| compound | symmetry | case | functional | remark | ⟨ε_∞⟩ | direction-averaged n(0) |
|---|---|---|---|---|---|---|
| Sr2AsCl | R-3m | +1% biaxial strain parallel to (0001) | DFT (LDA) | doubtful | 6.501 | 2.550 |